Calculated properties

Co3Si (I4/mcm), Ge substituting for Si, 1 in 8 / HISS (remark: doubtful: the run may have ended in a false, metastable or unconverged electronic or spin state) / density of states within about 0.4 eV of the Fermi level: 0.209 states/eV per atom / spin polarisation near the Fermi level: 2.48 % / net spin moment of the cell: 36.46 μB / largest spin moment on one atom: 1.758 μB
tetragonal MnRu2As (P4/mmm), neutral H in an interstitial position, 32-atom cell / r2SCAN+rVV10 / density of states within about 0.4 eV of the Fermi level: 0.505 states/eV per atom / spin polarisation near the Fermi level: 67.95 % / net spin moment of the cell: 31.2 μB / largest spin moment on one atom: 3.647 μB
monoclinic La3YAu4Ge4 (C2/m) / PBEsol / density of states within about 0.4 eV of the Fermi level: 0.481 states/eV per atom / energy of mixing from LaAuGe and YAuGe in the P63/mmc structure: 2.188 meV/atom
Mg9LaY2 (C2/m), neutral Mg-on-Y antisite, 36-atom cell / HSE06 / density of states within about 0.4 eV of the Fermi level: 0.619 states/eV per atom